Simulation summary

## Sn6Mg5Ca (space group #12)
optPBE-vdW results
remark: doubtful: it includes the strain energy of another functional's geometry
E_f: -0.20 eV atom⁻¹

## monoclinic As2Te3, Ta_As center (6-fold site), substitution level 1/12
r2SCAN+D3(BJ) results
lattice constant a: 14.48 Å
lattice parameter b: 4.078 Å
lattice parameter c: 9.937 Å
avg. dopant–NN distance (6 neighbors): 2.801 Å
atomic volume change ΔΩ/Ω0: -0.038 %

## PtAg3 (space group Pm-3m), Zn substituting for Ag, 1 in 24
OFR2 results
remark: doubtful: it includes the strain energy of another functional's geometry
substitution energy E_sub: -0.77 eV

## RhPt8Al2 (space group C2/m), (100) surface, 13.3 Å film
r2SCAN+SOC results
remark: doubtful: it includes the strain energy of another functional's geometry
E_surf: 2.01 J/m²